{"formula": "InGaZnO4 in the amorphous state", "case": "In atom (neighbours O at 2.13, 2.14, 2.19, 2.27, 2.30 and 2.34 Å; nearest metal Zn at 3.09 Å; 4.17 Å from the defect) at interstitial H (charge 0; as H on metal; nearest metals Zn at 1.6 Å, In at 2.0 Å, Zn at 2.5 Å, Zn at 2.7 Å and Ga at 3.0 Å)", "xc": "LAK on r²SCAN geometries", "remark": "a learned potential made the glass; the structure isn't a minimum in HSE06; the isotropic part lacks core polarization; this form is never the stable one in HSE06", "¹¹⁵In isotropic hyperfine coupling constant [MHz]": -22.5, "smallest-magnitude principal value of the ¹¹⁵In hyperfine tensor [MHz]": -21.4, "¹¹⁵In A-tensor principal value (middle by absolute value) [MHz]": -22.7, "principal hyperfine parameter Aii of ¹¹⁵In (largest in magnitude) [MHz]": -23.5}